Calculated properties

formula  case  functional  remark  mean Bader charge on the bonded Si neighbors before the kick [e]
H/Si(110) (initially one H atop each surface Si) with 2.4 × 10¹⁴ cm⁻² of added HCl  recoil ejection of Cl from the surface, T = 0 K, cell area A = 1.25 nm², outward recoil ⊥ surface, Cl bound to 1 surface Si, height −1.01 Å relative to the topmost atom  DFT (r2SCAN)  Bader's method divides the host's own bonds unreliably  1.80